Simulation summary

Crystal & Space group & System & Method & Work function φ [eV] \\
\hline
Al3RhSc3Si2(10-10) & No. 189 & 22.8 Å film & vdW-DF-cx & 3.11 \\
ZnTa8 & - & slab model of the (110) surface, about 14 Å thick, with Nb for the outermost Ta & r²SCAN & 4.70 \\
Ta2NbC3 & P-3m1 & (10-10) surface, 8.2 Å film & r²SCAN & 4.20 \\
PtSe(110) & No. 84 & 11.9 Å film & TASK & 4.54 \\
Sn2ZnHf6(10-10) & No. 189 & 6.6 Å film & PBEsol & 4.05 \\
AlMo4Nb2Ti(10-10) & No. 166 & 3.9 Å film & HSE06 & 3.80 \\
BaSi(010) & No. 62 & 10.2 Å film & PBEsol & 2.58 \\
CuUAs2(100) & No. 129 & 5.9 Å film & PBEsol & 3.90 \\